First-principles data

Cu2ZrSe3 (C2/m) by r²SCAN → energy separation ΔE to the next valence band 0.04 eV
C6H4O2NI (P21) by r2SCAN+rVV10 → energy separation ΔE to the next valence band 0.00 eV
K4CuAgSb2 (C2/m) by r2SCAN+rVV10 → energy separation ΔE to the next valence band 0.31 eV
gold iridium selenide (AuIrSe₂) (R3̄m) by r²SCAN → energy separation ΔE to the next valence band 0.03 eV
lithium lead bismuth fluoride (LiPbBiF₈) (I4̄) by r²SCAN → energy separation ΔE to the next valence band 1.11 eV
BaNdAgTe₂Se (Cmcm) by r2SCAN+rVV10 → energy separation ΔE to the next valence band 0.00 eV
cesium sodium aluminum arsenide (Cs₂NaAlAs₂) (Ibam) by r2SCAN+rVV10 → energy separation ΔE to the next valence band 0.15 eV
LaSe₂F (C2/m) by r²SCAN → energy separation ΔE to the next valence band 0.64 eV
KAsO₂ (Pbcm) by r²SCAN → energy separation ΔE to the next valence band 0.00 eV
rubidium lead yttrium fluoride (RbPb₂YF₈) (Pmmm) by r²SCAN → energy separation ΔE to the next valence band 0.43 eV
strontium silver sulfide (SrAg₂S₂) (P3̄m1) by r²SCAN → energy separation ΔE to the next valence band 0.00 eV
LiSrLuS3 (C2/m) by r²SCAN → energy separation ΔE to the next valence band 0.10 eV